Computed values

DFT-r2SCAN predicts that Zr substituting for Ga in zinc-blende gallium arsenide (space group F-43m, #216) has a net atomic charge of Zr from Bader analysis, defect charge state +1 of 1.78 e and a net atomic charge of Zr from Bader analysis, defect charge state 0 of 1.58 e.
r²SCAN+rVV10 predicts that the tetragonal P42/nmc phase of HfO2 with 50% Zr on cation sites, the dopants filling neighbouring cation planes one after another, planes normal to the polar phase's b axis (Hf16Zr16O64 supercell, cell shape and volume relaxed to zero stress) has a density of 8.330 g/cc and an effective polar phonon frequency of 178 cm^-1.